DFT results

Formula; Symmetry; Case; Functional; Result
K2BaMgPt; P4/nmm; -; r2SCAN, for the best-conducting or the mean polarisation; lowest plasmon energy (best-conducting or mean polarization) 6.12 eV
Na8Ga26N25; P3m1; wavelength: 1064, thickness: 10; r2SCAN, from the optical spectrum; Drude plasma frequency 2.43 eV
Li2MgSb; F-43m; -; DFT (r2SCAN); "lowest principal plasma energy 4.38 eV; flat-surface solar absorptance 44 %; −ε′/ε″ (250 nm) 1.12; R at 250 nm 64 %; T_vis (daylight, 10 nm thick film) 65 %; 250 nm reflectivity contrast between light polarizations 0 points"
LaAsS; Pnma; -; r2SCAN+D4; "crystal density 5.72 g/cm^3; decomposition energy (negative if stable) -97 meV/atom; density of states at the Fermi level 0.00 per eV per atom"